| Compound | Space group | Method | R(450 nm) [%] | R(550 nm) [%] | R(633 nm) [%] | R(650 nm) [%] |
|---|---|---|---|---|---|---|
| AlPdIrHf | F-43m | DFT (r2SCAN) | 33 | 37 | 46 | 45 |
| AlZnAu6Ba2 | R-3m | DFT (r2SCAN) | 59 | 56 | 59 | 60 |
| Rh4MgLa2Sb3 | P-4m2 | DFT (r2SCAN) | 47 | 47 | 46 | 46 |
| L10 IrMn | - | DFT (r2SCAN) | 69 | 64 | 61 | 61 |